DFT results

tetragonal (P42/nmc) HfO$_2$ co-doped with 6.25 at.% Ca and 6.25 at.% W (cation basis), no applied stress, one SQS realization with cell contents Hf$_{28}$Ca$_2$W$_2$O$_{64}$ | DFT-LDA (remark: the same calculation in r2SCAN+rVV10 missed its lab check; the tetragonal cell is distorted, and is tetragonal only on average; linear only in small fields; functionals disagree widely) | average low-frequency dielectric constant at constant strain 31.7 | lowest eigenvalue of the clamped static dielectric tensor 24.8 | intermediate principal value of the clamped static dielectric tensor 30.8 | ε$_{max}$^S (static, largest principal value) 39.4
P42/nmc tetragonal Hf$_{0.5}$Zr$_{0.5}$O$_2$:N (3.12% of anion sites) with charge-compensating V_O (1.56% of O sites), ε$_{xx}$ = ε$_{yy}$ = 0% referred to the polar phase's (111) plane, this phase's own lowest-energy orientation, one SQS realization, Hf$_{16}$Zr$_{16}$O$_{61}$N$_2$ | GGA-PBEsol (remark: the same calculation in r2SCAN+rVV10 missed its lab check; linear only in small fields) | average low-frequency dielectric constant at constant strain 63.0 | out-of-plane static dielectric constant (constant strain, fourfold axis ~55° from the surface normal) 75.0 | lowest eigenvalue of the clamped static dielectric tensor 20.9 | intermediate principal value of the clamped static dielectric tensor 69.0 | ε$_{max}$^S (static, largest principal value) 99.0
monoclinic (P21/c) Hf0.75Zr0.25O2 with Ba on 6.25% of the cation sites and compensating vacancies on 3.12% of the O sites, stress-free, one quasi-random Hf23Zr7Ba2O62 cell | r2SCAN+rVV10 | average low-frequency dielectric constant at constant strain 18.3 | lowest eigenvalue of the clamped static dielectric tensor 15.3 | intermediate principal value of the clamped static dielectric tensor 19.7 | ε$_{max}$^S (static, largest principal value) 19.9
cation-codoped polar orthorhombic HfO$_2$ containing Ca (6.25% of cation sites) and Nb (12.5% of cation sites), no applied stress, one SQS realization with cell contents Hf$_{26}$Nb$_4$Ca$_2$O$_{64}$ | HSE (remark: linear only in small fields) | average low-frequency dielectric constant at constant strain 24.7 | ε$_{11}$^S (static, a = long axis) 20.6 | static dielectric tensor component ε$_{22}$ at constant strain 28.6 | static dielectric constant along the polar c axis at fixed strain 25.0
rutile-type TiO$_2$–GeO$_2$ superlattice with (101) interfaces, 3 then 1 cation planes per repeat, cell relaxed to zero stress and then held fixed, P21/c symmetry, axes referred to ideal rutile, one domain, 0 K | r2SCAN+rVV10 with PBEsol's Born charges and ε∞ (remark: this method missed its lab check; undoped rutile TiO2 comes out much too soft) | ⟨ε$_s$⟩ 82.8 | out-of-plane static relative permittivity 52.2 | static ε$_r$ (E ∥ a) 91.7 | static permittivity ε$_b$ 84.2 | static dielectric constant along c 72.5
Y,F-codoped polar orthorhombic Hf$_{0.5}$Zr$_{0.5}$O$_2$ (Pca2₁) with Y on 12.5% of cation sites and F on 6.25% of anion sites, no applied stress, one SQS realization with cell contents Hf$_{14}$Zr$_{14}$Y$_4$O$_{60}$F$_4$ | DFT-LDA | average low-frequency dielectric constant at constant strain 21.7 | ε$_{11}$^S (static, a = long axis) 19.0 | static dielectric tensor component ε$_{22}$ at constant strain 22.8 | static dielectric constant along the polar c axis at fixed strain 23.3
perovskite (SrZrO$_3$)_8 cell with 1 O missing and Y occupying 2 of the Zr positions, most stable configuration found, fully relaxed, Pm symmetry, pseudocubic a ≤ b ≤ c, clamped single-domain values at 0 K | DFT-LDA (remark: the same calculation in r2SCAN+rVV10 missed its lab check; the cell is polar, so this may be a frozen ferroelectric's response) | ⟨ε$_s$⟩ 30.9 | static ε$_r$ (E ∥ a) 38.5 | static permittivity ε$_b$ 26.4 | static dielectric constant along c 27.8
tetragonal (P42/nmc) Hf$_{0.5}$Zr$_{0.5}$O$_2$ co-doped with 9.38 at.% La and 9.38 at.% V (cation basis), no applied stress, one SQS realization with cell contents Hf$_{13}$Zr$_{13}$La$_3$V$_3$O$_{64}$ | HSE (remark: the same calculation in r2SCAN+rVV10 missed its lab check; the tetragonal cell is distorted, and is tetragonal only on average) | average low-frequency dielectric constant at constant strain 33.8 | lowest eigenvalue of the clamped static dielectric tensor 25.2 | intermediate principal value of the clamped static dielectric tensor 34.7 | ε$_{max}$^S (static, largest principal value) 41.4
tetragonal (P42/nmc) ZrO$_2$ co-doped with 3.12 at.% Si and 3.12 at.% Sn (cation basis), no applied stress, one SQS realization with cell contents Zr$_{30}$SiSnO$_{64}$ | GGA-PBEsol (remark: the same calculation in r2SCAN+rVV10 missed its lab check) | average low-frequency dielectric constant at constant strain 46.6 | lowest eigenvalue of the clamped static dielectric tensor 21.0 | intermediate principal value of the clamped static dielectric tensor 58.4 | ε$_{max}$^S (static, largest principal value) 60.6
8-formula-unit PbTiO$_3$ perovskite supercell with 4 Zr substituted for Ti, single SQS cell, no applied stress, space group Cc, pseudocubic a ≤ b ≤ c, one domain, 0 K, clamped lattice | r2SCAN+rVV10 with PBEsol's Born charges and ε∞ (remark: this method missed its lab check; a very soft mode makes the permittivity uncertain along one axis; the cell is polar, so this may be a frozen ferroelectric's response) | ⟨ε$_s$⟩ 121 | static ε$_r$ (E ∥ a) 204 | static permittivity ε$_b$ 79.4 | static dielectric constant along c 79.4
perovskite BaZrO3 with 1 La for Ba and 1 K for Ba in 8 formula units, lowest arrangement found, stress-free, space group P-4m2, pseudocubic axes a ≤ b ≤ c, single domain at 0 K and fixed strain | DFT-LDA (remark: the same calculation in r2SCAN+rVV10 missed its lab check) | ⟨ε$_s$⟩ 44.2 | static ε$_r$ (E ∥ a) 44.3 | static permittivity ε$_b$ 44.3 | static dielectric constant along c 43.9
Ga-doped polar orthorhombic Hf$_{0.25}$Zr$_{0.75}$O$_2$ (Pca2₁) with Ga on 6.25% of cation sites and charge-compensating vacancies on 1.56% of O sites, no applied stress, one SQS realization with cell contents Zr$_{23}$Hf$_7$Ga$_2$O$_{63}$ | HSE | average low-frequency dielectric constant at constant strain 26.1 | ε$_{11}$^S (static, a = long axis) 20.4 | static dielectric tensor component ε$_{22}$ at constant strain 26.7 | static dielectric constant along the polar c axis at fixed strain 31.1
perovskite (CaTiO$_3$)_8 cell with 1 Ca missing and W occupying 1 of the Ti positions, lowest-energy config. found, stress = 0, SG P1, pseudocubic a ≤ b ≤ c, single domain, 0 K, const. strain | GGA-PBEsol (remark: the same calculation in r2SCAN+rVV10 missed its lab check; the perovskite cell's tilts and polarity may come from its cation order; the cell is polar, so this may be a frozen ferroelectric's response; r2SCAN+rVV10 overestimates undoped CaTiO3's permittivity) | ⟨ε$_s$⟩ 135 | static ε$_r$ (E ∥ a) 128 | static permittivity ε$_b$ 161 | static dielectric constant along c 117
perovskite-phase BaZrO$_3$ with Ga occupying 1 of the Zr sites and F occupying 1 of the O sites in 8 formula units, lowest-energy config. found, stress = 0, SG P1, pseudocubic a ≤ b ≤ c, single domain, 0 K, const. strain | GGA-PBEsol (remark: the same calculation in r2SCAN+rVV10 missed its lab check; functionals disagree on whether it's polar; the cell is polar, so this may be a frozen ferroelectric's response; its symmetry isn't settled) | ⟨ε$_s$⟩ 46.8 | static ε$_r$ (E ∥ a) 45.0 | static permittivity ε$_b$ 45.1 | static dielectric constant along c 50.4
Y,H-codoped polar orthorhombic HfO$_2$ (Pca2₁) with Y on 6.25% of cation sites and H on 3.12% of anion sites, no applied stress, one SQS realization with cell contents Hf$_{30}$Y$_2$O$_{62}$H$_2$ | GGA-PBEsol | average low-frequency dielectric constant at constant strain 22.1 | ε$_{11}$^S (static, a = long axis) 19.5 | static dielectric tensor component ε$_{22}$ at constant strain 23.8 | static dielectric constant along the polar c axis at fixed strain 22.8
tetragonal (P42/nmc) HfO$_2$ co-doped with La on 3.12% and Y on 3.12% of the cation sites, with compensating vacancies on 1.56% of the O sites, no applied stress, one SQS realization with cell contents Hf$_{30}$LaYO$_{63}$ | GGA-PBEsol (remark: the same calculation in r2SCAN+rVV10 missed its lab check; the tetragonal cell is distorted, and is tetragonal only on average) | average low-frequency dielectric constant at constant strain 31.2 | lowest eigenvalue of the clamped static dielectric tensor 22.9 | intermediate principal value of the clamped static dielectric tensor 33.8 | ε$_{max}$^S (static, largest principal value) 36.9